Calculated properties

Task: estimate the SevenNet-0 (machine-learned potential) result for Pb substituting for Ge in stannite Cu2CdGeSe4 in I-42m (1 in 8).
Answer: substitution energy 0.42 eV